Calculated properties

Compound  Space group  Functional  Magnitude of the largest Ag magnetic moment within atomic spheres [μB]  Magnitude of the largest O magnetic moment within atomic spheres [μB]
Ag2PO4  I4/mmm  hybrid DFT (HSE06)  0.24  0.12